Formula	Space group	System	Theory	Remark	¹⁷⁷Hf HFC principal value A_ii (lowest in magnitude) [MHz]	¹⁷⁷Hf A-tensor eigenvalue of intermediate magnitude [MHz]	Principal component of A(¹⁷⁷Hf) with the largest absolute value [MHz]
monoclinic HfO2	P21/c	Sn on Hf's site next to interstitial O, charge -1, spin 1/2, about C1 symmetry, nucleus: Hf with 8 O at 2.05 to 2.33 Å, 2.18 Å from the atom with the most spin	HSE	this charge is never the stable one; the isotropic part lacks core polarization	-20.1	-21.0	-22.6